Compound & System & Method & Remark & Diffusion barrier for 10 Å of travel starting at the global-minimum site [eV] \\
\hline
extra W atom in PSG with P:Si = 1:8 & charge 0, mean over cells & DFT-r2SCAN & not checked against measurements; the glass is a bond-switching model; a lower path may be missing; an electronic state is unsure & 4.81 \\
single Y impurity atom in fluorosilicate glass (FSG) (SiOF) with 7% F & charge +1, mean over cells & PBEsol on r2SCAN geometries & not checked against measurements; the glass is a bond-switching model; charge or spin leaves the guest in some cells; a lower path may be missing; an electronic state is unsure & 2.69 \\
Co interstitial in a-La$_{2}$Hf$_{2}$O$_{7}$ & charge +2, mean over cells & PBEsol on r2SCAN geometries & not checked against measurements; a learned potential made the glass & 1.82 \\
Al interstitial in a-MgAl$_{2}$O$_{4}$ & charge 0, mean over cells & DFT-r2SCAN & not checked against measurements; a learned potential made the glass; a lower path may be missing & 2.04 \\
an extra Ir atom in amorphous Si2N2O & charge 0, mean over cells & PBEsol on r2SCAN geometries & not checked against measurements; a learned potential made the glass; the guest binds to a flaw of the glass in some cells & 3.56 \\
an extra Rh atom in hydrogenated amorphous silicon carbonitride (SiCN:H) with 21% H & charge 0, mean over cells & r2SCAN+rVV10 on r2SCAN geometries & not checked against measurements; the glass is a bond-switching model; the guest binds to a flaw of the glass in some cells; a saddle is unconfirmed & 2.77 \\
an extra Sn atom in porous organosilicate glass (SiCOH) with two methyl groups to three Si & charge 0, mean over cells & HSE06 on r2SCAN geometries & not checked against measurements; the glass is a bond-switching model & 2.09 \\
Ag_i in a-SiBCN:H (8% H) & charge +1, mean over cells & DD-PBE0 on r2SCAN geometries & not checked against measurements; the glass is a bond-switching model; the guest binds to a flaw of the glass in some cells; the glass settles at the lowest site, which raises the barrier & 1.46 \\